Crystal & Symmetry & System & Functional & Work function [eV] \\
\hline
ScTiNi2 (110) & Fm-3m, cubic & spin-paired calculation & r2SCAN & 3.68 \\
D022 TiAl3 & I4/mmm & (112) surface & r2SCAN & 4.21 \\